hydroxylated α-Al2O3(0001), with 15.3 bridging OH per nm², after adsorbing 1.5 HF per nm², 1.37 nm² cell | r2SCAN+rVV10 (remark: a rebuilt layer, which a real surface needn't reach; from a provisional projection) | mean ICOHP for F-Al pairs where the added F binds to 2 Al: -4.90 eV | ⟨ICOBI⟩(F–Al), added F, CN_Al = 2: 0.34
AlN(10-10), with one NH2 on each top Al and one H on each top N, after adsorbing 8.6 HF per nm², in-plane supercell area: 0.93 nm2 | r2SCAN+rVV10 (remark: a rebuilt layer, which a real surface needn't reach; from a provisional projection) | mean ICOHP for F-Al pairs where the added F binds to 1 Al: -6.77 eV | ⟨ICOBI⟩(F–Al), added F, CN_Al = 1: 0.52
F-covered Al(111) at a coverage of 1.2 F atoms/nm², starting from the clean surface, in-plane supercell area: 0.83 nm2 | r2SCAN+rVV10 (remark: from a provisional projection) | mean ICOHP for F-Al pairs where the added F binds to 1 Al: -6.81 eV | ⟨ICOBI⟩(F–Al), added F, CN_Al = 1: 0.56